Computed values

ωB97M-V/SMD//B3LYP-D4 gives H3PO4-assisted hydrolysis of the Si–O bond in the SiO2 cluster model Si(OSiH3)2(OH)-OSiH3 in aqueous solution (3 further explicit waters, etchant at 1 mol/L, associative path) (remark: this method missed its lab check) an electronic energy change on forming the reactant complex from the isolated reactants of -26.1 kJ/mol.
ωB97M-V/SMD//B3LYP-D4 predicts that the aqueous cleavage of the Ga-O bond of Ga(OH)2(H2O)-OZn(OH)(H2O)2 (a cluster model of an oxide of In, Ga, Zn or Sn, such as IGZO or ITO) by H3PO4 (3 further explicit waters, etchant at 1 mol/L, direct path with no adduct) (remark: this method missed its lab check; includes the metal's uptake of water; the metal may hold too few waters; forms with a further bridge, which can be much lower, were left out) has an electronic energy change on forming the reactant complex from the isolated reactants of -140.9 kJ/mol, an electronic energy of the transition state relative to the separated reactants (Ga-O forms, Ga-O breaks and H transfer) of -92.9 kJ/mol and a ΔE_elec of the product complex vs. separated reactants of -141.5 kJ/mol.
ωB97M-V/SMD//B3LYP-D4 gives aqueous In-P scission with OH⁻ as the etching species (In(OH)2(H2O)-PH2 cluster for InP) (4 further explicit waters, etchant at 1 mol/L, hydrolysis) (remark: this method missed its lab check; includes the metal's uptake of water; the metal may hold too few waters) an electronic energy change on forming the reactant complex from the isolated reactants of -125.3 kJ/mol, an electronic energy of the first transition state relative to the separated reactants (In-P breaks) of -15.1 kJ/mol, an electronic energy of the intermediate relative to the separated reactants (with the bond broken and no new group other than water on the metal) of -19.8 kJ/mol, an electronic energy change from the isolated reactants to transition state 2 (hydrogen transfer) of -6.3 kJ/mol and a ΔE_elec of the product complex vs. separated reactants of -73.2 kJ/mol.
ωB97M-V/SMD//B3LYP-D4 predicts that Zn–S bond cleavage in Zn(OH)(H2O)2-SH (a cluster model of ZnS) by HCl in aqueous solution (3 further explicit waters, etchant at 1 mol/L, its parts already together, a path on which the metal first binds the new group) (remark: this method missed its lab check; includes the metal's uptake of water; the metal may hold too few waters) has an electronic energy change on forming the reactant complex from the isolated reactants of -131.2 kJ/mol, an electronic energy of TS1 (Zn–Cl bond formation) relative to the isolated reactants of -122.2 kJ/mol, a reaction intermediate electronic energy (bond not yet cleaved, incoming non-water group coordinated to the metal, zero at infinitely separated reactants) of -147.8 kJ/mol, an electronic energy of TS2 (Zn-S bond cleavage) relative to the separated reactants of -85.9 kJ/mol and a ΔE_elec of the product complex vs. separated reactants of -99.4 kJ/mol.
ωB97M-V/SMD//B3LYP-D4 predicts that the aqueous cleavage of the Si-O bond of Si(OSiH3)F2-OSiH3 (a cluster model of SiO2) by F⁻ (2 further explicit waters, etchant at 1 mol/L, associative path) (remark: this method missed its lab check) has an electronic energy change on forming the reactant complex from the isolated reactants of -31.4 kJ/mol, a ΔEel (separated reactants → INT1 adduct) of -96.2 kJ/mol, an electronic energy of TS2 (Si–O bond formation) relative to separated reactants of -71.8 kJ/mol, an electronic energy of the second intermediate (adduct) relative to the isolated reactants of -82.4 kJ/mol, an electronic energy of TS3 (2 H transfers) relative to the separated reactants of -35.0 kJ/mol and an electronic energy of adduct INT3 minus the sum of the electronic energies of the isolated reactants of -59.6 kJ/mol.
ωB97M-V/SMD//B3LYP-D4 predicts that attack by two HF(aq) on the SiN_x model cluster Si(NH2)(OH)2-NHSiH3 with rupture of the Si–N bond (3 further explicit waters, etchant at 1 mol/L, its parts already together, associative path) (remark: this method missed its lab check) has an electronic energy change on forming the reactant complex from the isolated reactants of -78.1 kJ/mol, an electronic energy of TS1 (Si–F bond formation and H transfer) relative to the separated reactants of -66.0 kJ/mol, a ΔEel (separated reactants → INT1 adduct) of -120.5 kJ/mol, a relative electronic energy of TS2 (2 H transfers, separated reactants as zero) of -90.7 kJ/mol, an electronic energy of the second intermediate (adduct) relative to the isolated reactants of -139.1 kJ/mol and a ΔE_elec of the product complex vs. separated reactants of -176.8 kJ/mol.
ωB97M-V/SMD//B3LYP-D4 gives Y–O bond cleavage in Y(OH)2(H2O)-OY(OH)2(H2O) (a cluster model of Y2O3) by H3PO4 in aqueous solution (3 further explicit waters, etchant at 1 mol/L, a path on which the metal first binds the new group) (remark: this method missed its lab check; includes the metal's uptake of water; the metal may hold too few waters; forms with a further bridge, which can be much lower, were left out) an electronic energy change on forming the reactant complex from the isolated reactants of -250.7 kJ/mol, a ΔE_elec(separated reactants → IM1, bond unbroken, new metal-bound group other than H2O) of -273.5 kJ/mol, an electronic energy of transition state 2 with respect to the isolated reactants, Y-O formation and H transfer of -228.7 kJ/mol and a TS3 electronic energy (Y-O bond breaks, vs. free reactants) of -233.7 kJ/mol.
ωB97M-V/SMD//B3LYP-D4 gives the aqueous cleavage of the Si-N bond of Si(SiH3)3-NHSiH3 (a cluster model of silicon-rich nitride) by water (helped by H3PO4) (3 further explicit waters, etchant at 1 mol/L, direct path with no adduct) (remark: this method missed its lab check) an electronic energy change on forming the reactant complex from the isolated reactants of -32.5 kJ/mol, a transition-state electronic energy relative to separated reactants, Si-O bond making, Si-N scission and H transfer of -22.4 kJ/mol and a ΔE_elec of the product complex vs. separated reactants of -78.9 kJ/mol.